r²SCAN+rVV10 gives the band of the Ga-F stretch of F bonded to Ga (6 modes per cell) on GaN(10-10), with one F on each top Ga and one H on each top N (1.0 nm² per periodic cell) a mean internuclear distance r of the bonds taking part in the stretch of 1.778 Å and a longitudinal interatomic force constant (Cartesian IFC) of the bond of 20.5 eV/Å².

RPBE//r²SCAN+rVV10 predicts that the reaction O-H* + O-Mg(C5H5)* → (O)2Mg* + CpH (later ligand exchange; following O-H* + MgCp2 → O-Mg(C5H5)* + CpH; the grafted Mg is bonded to one O and two OH of the surface) on hydroxylated α-Al2O3(0001), with 15.3 bridging OH per nm² (1.37 nm² cell) (remark: r2SCAN+rVV10 missed its lab check on barriers) has a barrier height of 0.93 eV, a reverse barrier from the adsorbed products of 0.21 eV and an overall energy barrier including desorption (largest rise from any state to a later one) of 0.93 eV.

r²SCAN-D4//ωB97X-D3(BJ) predicts that the gas-phase formation of Si2H6 and HN(CH3)2 from SiH3N(CH3)2 and SiH4 by silylation (remark: not checked against measurements) has an activation enthalpy at 298 K relative to the separated reactants on the singlet surface of 159.4 kJ mol⁻¹.

r²SCAN gives the tetragonal (P42/nmc) phase of Hf0.5Zr0.5O2 doped with Zn on 3.12% of cation sites, with 1.56% of the O sites vacant for charge compensation (film constrained in plane to the (001) net of the polar phase, biaxially strained by +2%, own lowest-energy orientation, alloy modeled by one Zr16Hf15ZnO63 SQS) (remark: not checked against measurements; the tetragonal cell is distorted, and is tetragonal only on average) a shortest pseudocubic lattice parameter of 5.077 Å, a second-longest pseudocubic lattice parameter of 5.150 Å and a longest cell edge in the pseudocubic setting of 5.366 Å.

r²SCAN-D4//ωB97X-D3(BJ) predicts that the gas-phase electron-impact dissociative ionization SiHClI2 + e⁻ → I⁺ + SiHClI + 2e⁻ (remark: not checked against measurements) has a thermochemical threshold Eth(0 K) of 13.32 eV.

r²SCAN gives a free-standing [110] nanowire (d = 0.76 nm) of copper [Fm-3m, #225] (10-atom repeat unit, axial transport at 300 K) (remark: not checked against measurements) a ballistic conductance of 8.00 G₀, a Sharvin conductance per unit cross section GSh/A of 1.37 ×10¹⁵ S/m², a bulk-normalized ballistic conductance per area of 1.17 and a σ/σ_bulk (same constant τ) of 1.11.

B2GP-PLYP-D3(BJ)//ωB97X-D3(BJ) gives the gas-phase dissociative electron attachment e⁻ + CH2Cl → CH2⁻ + Cl (remark: not checked against measurements) a thermochemical threshold Eth(0 K) of 3.43 eV.

B2GP-PLYP-D3(BJ)//ωB97X-D3(BJ) predicts that the gas-phase electron-impact dissociative ionization e + ZnCl(OH) → Zn(OH)⁺ + Cl + 2e (remark: not checked against measurements) has a thermochemical threshold Eth(0 K) of 13.06 eV.

CCSD(T)//ωB97X-D3(BJ) predicts that gas-phase H2 activation by IrCl(CO)2 through oxidative addition to yield IrH2Cl(CO)2 (remark: the same calculation in ωB97M-V missed its lab check on transition metals' reaction enthalpies) has a heat of reaction ΔH at 298 K of -70.0 kJ mol⁻¹.

r²SCAN+rVV10 predicts that anatase TiO2 with 2 Ta for Ti and 2 N for O in 8 formula units (lowest arrangement found, stress-free, space group P2221) (remark: not checked against measurements) has a N contribution to the valence band maximum of 0.62, an O contribution to the valence band maximum of 0.26, a Ti contribution to the valence band maximum of 0.09, a titanium character of the conduction-band-edge states of 0.92 and a tantalum character of the conduction-band-edge states of 0.05.

HSE06 on r²SCAN geometries predicts that V_Si at a 90° Shockley partial in silicon [Fd-3m, #227] (Burgers vector 1/6⟨112⟩, line along ⟨110⟩, glide plane (111), core structure: glide set, with the single-period reconstruction, one defect per 15.4 Å of line) (remark: the same calculation in r2SCAN missed its lab check) has a dislocation binding energy for a Fermi level 0.1 eV above the valence band maximum, positive if attractive of 2.70 eV and a dislocation binding energy for a Fermi level 0.98 eV above the valence band maximum, positive if attractive of 2.50 eV.

ωB97M-V//r²SCAN+rVV10 gives trifluoroacetylacetone (enol) adsorbed on hydroxylated monoclinic ZrO2(-111), with 4.5 bridging OH per nm² (coverage 0.75 × 10¹⁴ cm⁻², molecular state) (remark: not checked against measurements; at best metastable, as a reacted form is lower in r2SCAN+rVV10; a bond of the surface opens) an adsorption energy, negative when adsorption is favourable of -1.87 eV.